| Crystal | Case | Functional | Remark | Result |
|---|---|---|---|---|
| Ru(0001)-p(2×2)-O (θ = 1/4, hcp sites) | surface Ru atom (bonded to H, O and 9 Ru; 1.1 Å below the adsorbate-free surface's top heavy atom) beside the adsorbed product of the step NH3 → NH2* + H* (NH3 dissociates at a bond to H), coverage 0.99 per nm² | PBEsol ΔSCF on r²SCAN+rVV10 geometries | the product may have lower forms | Ru 3d5/2 BE (vs. E_F, one-point calibration to experiment) 280.06 eV; Ru 3d5/2 chemical shift referenced to the substrate's own Ru 3d5/2 line 0.07 eV |
| loss of Cl⁻ from SiHFCl2 on gas-phase electron attachment to leave neutral SiHFCl | - | r²SCAN-D4//ωB97X-D3(BJ) | not checked against measurements | thermochemical threshold E_th(0 K) 1.19 eV |